Simulation summary

With r²SCAN, we obtain for Ca<sub>2</sub>Mg<sub>3</sub>Al (space group R-3m) a volume of 26.2 Å³/atom.
With r²SCAN, we obtain for AgGaGeO<sub>4</sub> (space group I-4) a theoretical band gap of 1.62 eV.